{"compound": "t-Hf0.5Zr0.5O2 (101) slab in vacuum (P42/nmc, 6 cation layers)", "system": "indexed on a 3.6 × 3.6 × 5.2 Å cell, Hf and Zr in alternate planes, with 2 H2O taken up on each face, doped with 1 Sr for Hf and 1 O vacancy per 45 Å² cell, dopants in the second cation layer at the face with the higher vacuum level before doping", "method": "PBEsol on r²SCAN+rVV10 geometries", "remark": "not checked against measurements; includes a lasting rearrangement of the host", "energy of solution of rock-salt SrO with formation of monoclinic HfO2 [eV per Sr]": -0.502}